Calculated properties

According to r2SCAN meta-GGA, CaMgTi$_{2}$O$_{6}$ (C2/c) has an elastic constant C$_{11}$ of 161 GPa, an elastic constant C$_{12}$ of 64.1 GPa, an elastic constant C$_{13}$ of 68.1 GPa, an elastic constant C$_{22}$ of 123 GPa, an elastic constant C$_{23}$ of 49.2 GPa and an elastic constant C$_{33}$ of 160 GPa.
At the r2SCAN meta-GGA level, Cr4GaAl (P4/mmm) shows a shortest Cr–Cr distance of 2.52 Å, a shortest Cr–Al distance of 2.63 Å and a shortest Cr–Ga distance of 2.63 Å.